Calculated properties

formula & space group & system & functional & remark & result \\
\hline
single gas-phase pair of neutral Ni and I atoms & - & lowest-energy electronic solution found, classical scattering integral over the repulsive part of the pair potential, energy as E$_{CM}$ & scalar-relativistic LDA & not checked against measurements & momentum-transfer cross section (at 100 eV) 4.24 Å²; momentum-transfer cross section (at 300 eV) 2.76 Å²; momentum-transfer cross section (at 1000 eV) 1.54 Å²; momentum-transfer cross section (at 3000 eV) 0.815 Å² \\
the first intermediate in the aqueous cleavage of the B-O bond of B(OH)2-OSi(OH)3 (a cluster model of borosilicate glass) by water (helped by F⁻) & - & 3 further explicit waters, etchant at 1 mol/L, associative path; at this point: adduct & B3LYP-D4/C-PCM & - & B-O distance (bond to the leaving group) 1.467 Å \\
GaSb & F$\bar{4}$3m, No. 216 & copper interstitial at an intrinsic-type stacking fault with (111) fault plane, charge state +1 & HSE06 on r2SCAN geometries & not checked against measurements & segregation energy (on the lowest site in the fault, negative if bound, from the side of the polar fault on which the guest's energy is lower) -0.066 eV \\
LaF$_3$(0001) & - & reaction La(acac)3* → La vacancy + La(acac)3(g) at a top La atom (originally bonded to 9 F), cell area 1.33 nm² & r2SCAN+rVV10 & not checked against measurements; a state may be metastable & desorption energy of the etch product 5.08 eV \\